First-principles data

According to rev-vdW-DF2, an ordered monolayer of the phosphonic acid C11H25O3P (R-PO(OH)2 → RPO3H* + ½ H2, R = undecyl) on clean Pt(111) single-crystal surface (1-molecule cell, 3.75 molecules/nm²) (remark: this kind of calculation missed its lab check; such tilts were far too large) has a tilt angle of the tails relative to the surface normal of 50 °. According to rev-vdW-DF2, an ordered monolayer of the amine C10H6F17N (R-NH2 → RNH2*, R = 1H,1H,2H,2H-perfluorodecyl) on clean Pd(111) single-crystal surface (1-molecule cell, 2.54 molecules/nm²) (remark: this kind of calculation missed its lab check; r2SCAN+rVV10's magnetism here may be an artefact; such tilts were far too large) has a tilt angle of the tails relative to the surface normal of 51 °. According to rev-vdW-DF2, an ordered monolayer of the amine C8H19N (R-NH2 → RNH2*, R = octyl) on bare WC(0001), ending in W (1-molecule cell, 4.55 molecules/nm²) (remark: this kind of calculation missed its lab check; such tilts were far too large) has a tilt angle of the tails relative to the surface normal of 35 °. At the rev-vdW-DF2 level, an ordered monolayer of the phosphonic acid C11H26NO3P (R-PO(OH)2 → RPO3H* + ½ H2, R = 11-aminoundecyl) on bare Au(111) (3.43 molecules per nm², 1 per cell) (remark: this kind of calculation missed its lab check; such tilts were far too large; without the herringbone reconstruction) shows a tilt angle of the tails relative to the surface normal of 53 °. According to rev-vdW-DF2, an ordered monolayer of the carboxylic acid C12H24O3 (R-COOH → RCOO* + H*, R = 11-hydroxyundecyl, H* on a surface anion) on anatase-type TiO2 with a clean exposed (101) plane (1-molecule cell, 2.58 molecules/nm²) (remark: this kind of calculation missed its lab check; such tilts were far too large) has a tilt angle of the tails relative to the surface normal of 64 °. At the rev-vdW-DF2 level, an ordered monolayer of the amine C4H11N (R-NH2 → RNH2*, R = butyl) on unpassivated (110) face of rutile-structured GeO2 (1-molecule cell, 2.8 molecules/nm²) (remark: this kind of calculation missed its lab check; sensitive to the slab's thickness; such tilts were far too large) shows a tilt angle of the tails relative to the surface normal of 67 °. At the rev-vdW-DF2 level, an ordered monolayer of the phosphonic acid C12H24F3O3P (R-PO(OH)2 → RPO3H* + ½ H2, R = 12,12,12-trifluorododecyl) on bare NiAl(110) (2.89 molecules per nm², 1 per cell) (remark: this kind of calculation missed its lab check; such tilts were far too large) shows a tilt angle of the tails relative to the surface normal of 58 °. At the rev-vdW-DF2 level, an ordered monolayer of the silanetriol C11H27NO3Si (O-H* + R-Si(OH)3 → O-Si(OH)2R* + H2O, R = 11-aminoundecyl) on 4H-SiC(0001), with one OH on each top Si atom (4.07 molecules per nm², 1 per cell) (remark: this kind of calculation missed its lab check; on the hexagonally stacked one of this polytype's two terraces; such tilts were far too large; the silanes aren't cross-linked) shows a tilt angle of the tails relative to the surface normal of 43 °. According to rev-vdW-DF2, an ordered monolayer of the phosphonic acid C12H27O3P (R-PO(OH)2 → RPO3* + H2, R = dodecyl) on clean Ir(111) single-crystal surface (1-molecule cell, 5.24 molecules/nm²) (remark: this kind of calculation missed its lab check; such tilts were far too large) has a tilt angle of the tails relative to the surface normal of 27 °. According to rev-vdW-DF2, an ordered monolayer of the thiol C8H18S (R-SH → RS* + ½ H2, R = octyl) on clean TiC(100) surface (1-molecule cell, 5.36 molecules/nm²) (remark: this kind of calculation missed its lab check; such tilts were far too large) has a tilt angle of the tails relative to the surface normal of 24 °. According to rev-vdW-DF2, an ordered monolayer of the phosphonic acid C12H27O3P (R-PO(OH)2 → RPO3H* + ½ H2, R = dodecyl) on bare Cu(110) (3.72 molecules per nm², 1 per cell) (remark: this kind of calculation missed its lab check; such tilts were far too large) has a tilt angle of the tails relative to the surface normal of 50 °. According to rev-vdW-DF2, an ordered monolayer of the amine C10H6F17N (R-NH2 → RNH2*, R = 1H,1H,2H,2H-perfluorodecyl) on clean GaN(10-10) surface (1-molecule cell, 2.03 molecules/nm²) (remark: this kind of calculation missed its lab check; such tilts were far too large; protons moved, so the layer isn't quite the equation's product) has a tilt angle of the tails relative to the surface normal of 63 °. At the rev-vdW-DF2 level, an ordered monolayer of C6H6O (R-OH → RO* + ½ H2, R = phenyl) on bare Ni(111) (3.21 molecules per nm², 1 per cell) (remark: this kind of calculation missed its lab check; such tilts were far too large) shows a tilt angle of the tails relative to the surface normal of 62 °.